Calculated properties

Within DFT-PBE, In2TeN (R-3m, #166) is found to have a density of states within about 0.2 eV of the Fermi level of 0.385 states/eV per atom and a mean Fermi velocity of 7.075 10⁵ m/s.